Simulation summary

According to r²SCAN, Zr segregated at the Σ5 (310)[001] symmetric tilt grain boundary in fcc Al (1.01 nm² per solute atom) (remark: this method missed its lab check; may depend on the cell's size) has a segregation energy from a substitutional site in bulk Al (negative if bound) (most stable site) of -0.72 eV.